With DFT (r2SCAN), we obtain for HfAuGa (F-43m) a density of 12.32 g/cm³, an energy above competing phases of -23 meV/atom and a cohesive energy of 4.80 eV/atom.
Calculations on V2GeC MAX phase with DFT (r2SCAN) yield a density of 6.60 g/cm³, a cohesive energy of 5.75 eV/atom and a states at Fermi level of 0.62 per eV per atom. Experiment gives it a density of 6.5 g/cm³.
Calculations on Mn2Si2P (P-4c2) with DFT-PBE yield a density of 5.36 g/cm³, an energy above competing phases of 126 meV/atom, a cohesive energy of 4.44 eV/atom and a states at Fermi level of 0.50 per eV per atom.
Calculations on PdSnF6 (R-3) with DFT (r2SCAN) yield a density of 5.00 g/cm³, an energy above competing phases of -58 meV/atom and a cohesive energy of 3.81 eV/atom.
With DFT (r2SCAN), we obtain for FePd2Se2 (Ibam) a density of 8.49 g/cm³, an energy above competing phases of 90 meV/atom, a cohesive energy of 3.84 eV/atom and a states at Fermi level of 0.47 per eV per atom.
With DFT (r2SCAN), we obtain for OsCl4 (P-31m) a density of 4.22 g/cm³, an energy above competing phases of 38 meV/atom and a cohesive energy of 3.25 eV/atom. When OsCl4 (phase not stated) is measured, the density is 4.38 g/cm³ (293 K).
Calculations on Na2Mn3F12 (Cmm2) with r2SCAN+U yield a density of 3.29 g/cm³ and an energy above competing phases of 51 meV/atom.
Calculations on TaCCl (Pmmn) with r2SCAN+rVV10 yield a density of 6.92 g/cm³, a cohesive energy of 6.58 eV/atom and a states at Fermi level of 0.001 per eV per atom.
With DFT-PBE, we obtain for CaNiC2 (Cc) a density of 4.00 g/cm³, an energy above competing phases of 7 meV/atom, a cohesive energy of 5.77 eV/atom and a states at Fermi level of 0.04 per eV per atom.
With DFT (r2SCAN), we obtain for LiCoCl3 (R3c) a density of 3.05 g/cm³, an energy above competing phases of 39 meV/atom and a cohesive energy of 3.44 eV/atom.
Calculations on KBaRuO4 (I4mm) with DFT (r2SCAN) yield a density of 5.50 g/cm³, an energy above competing phases of 11 meV/atom and a cohesive energy of 4.84 eV/atom.
Calculations on KBa2Mn2Bi5 (Cmcm) with DFT (r2SCAN) yield a density of 7.13 g/cm³, an energy above competing phases of 18 meV/atom, a cohesive energy of 2.89 eV/atom and a states at Fermi level of 0.15 per eV per atom.
With r2SCAN+rVV10, we obtain for PtSnS (R3) a density of 9.94 g/cm³, an energy above competing phases of -118 meV/atom and a cohesive energy of 4.90 eV/atom. When PtSnS (orthorhombic) is measured, the density is 10.06 g/cm³ (X-ray density).
Calculations on KGeI3 (P21/m) with r2SCAN+rVV10 yield a density of 4.15 g/cm³, an energy above competing phases of 34 meV/atom and a cohesive energy of 2.70 eV/atom.
With DFT (r2SCAN), we obtain for Ag2SnF6 (P-31m) a density of 5.39 g/cm³, an energy above competing phases of -41 meV/atom and a cohesive energy of 3.65 eV/atom.
Calculations on Co2Si (Pnma) with DFT (r2SCAN) yield a density of 7.74 g/cm³, an energy above competing phases of 4 meV/atom, a cohesive energy of 5.02 eV/atom and a states at Fermi level of 0.47 per eV per atom. When it is measured, the density is 7.28 g/cm³ (273 K).
Calculations on KIn3Br4 (Pm-3m) with r2SCAN+rVV10 yield a density of 4.17 g/cm³, an energy above competing phases of 53 meV/atom and a cohesive energy of 2.85 eV/atom.
With DFT (r2SCAN), we obtain for BaMg2P2 (P-3m1) a density of 3.28 g/cm³ and a cohesive energy of 3.58 eV/atom.
Calculations on K2TeI6 (P21/c) with r2SCAN+rVV10 yield a density of 4.34 g/cm³, an energy above competing phases of -36 meV/atom and a cohesive energy of 2.31 eV/atom.
Calculations on Ca2PtRhO6 (P2_1/m) with DFT (r2SCAN) yield a density of 6.99 g/cm³, an energy above competing phases of 5 meV/atom, a cohesive energy of 5.08 eV/atom and a states at Fermi level of 0.30 per eV per atom.
Calculations on Hf2TiN4 (Fd-3m) with r2SCAN+rVV10 yield a density of 8.81 g/cm³ and a cohesive energy of 7.12 eV/atom.
Calculations on C5H10O3Se2 (P1) with r2SCAN+D4 yield a density of 2.20 g/cm³.
Calculations on ThC8 (Pmmm) with r2SCAN+rVV10 yield a density of 6.19 g/cm³, an energy above competing phases of 160 meV/atom, a cohesive energy of 7.53 eV/atom and a states at Fermi level of 0.23 per eV per atom.
With DFT (r2SCAN), we obtain for scheelite-type EuAsO4 a density of 6.60 g/cm³, an energy above competing phases of -162 meV/atom and a cohesive energy of 5.04 eV/atom.
Calculations on monoclinic GeAs with r2SCAN+D4 yield a density of 5.14 g/cm³ and an energy above competing phases of -12 meV/atom. Measurements on it find a density of 5.37 g/cm³ (SiAs type, directly measured density).
With DFT (r2SCAN), we obtain for La4Mg3FeNi16 (P-43m) a density of 7.67 g/cm³, a cohesive energy of 4.35 eV/atom and a states at Fermi level of 0.761 per eV per atom.
With DFT (r2SCAN), we obtain for Ni3Ga2Se2 (R-3m) a density of 7.36 g/cm³, an energy above competing phases of 198 meV/atom, a cohesive energy of 3.80 eV/atom and a states at Fermi level of 0.40 per eV per atom.
With r2SCAN+U, we obtain for MnPd2F6 (P-31m) a density of 5.31 g/cm³ and an energy above competing phases of 29 meV/atom.
With DFT-PBE, we obtain for Ti2ON (I4_1/amd) a density of 5.34 g/cm³, an energy above competing phases of 66 meV/atom, a cohesive energy of 6.79 eV/atom and a states at Fermi level of 0.67 per eV per atom.
Calculations on ScGa (Pm-3m) with DFT (r2SCAN) yield a density of 5.11 g/cm³, a cohesive energy of 4.07 eV/atom and a states at Fermi level of 0.39 per eV per atom.
Calculations on Sb2O3 (Pmn2_1) with DFT-PBE yield a density of 4.62 g/cm³, an energy above competing phases of 5 meV/atom and a cohesive energy of 4.23 eV/atom. As measured, Sb2O3 (phase not stated) has a cohesive energy of 4.0547 eV per atom (0 K). As measured, Sb2O3 (valentinite, Pccn) has a density of 5.7 g/cm³.
Calculations on Mn3NbO8 (Cmmm) with DFT (r2SCAN) yield a density of 5.29 g/cm³, an energy above competing phases of 12 meV/atom, a cohesive energy of 5.50 eV/atom and a states at Fermi level of 0.11 per eV per atom.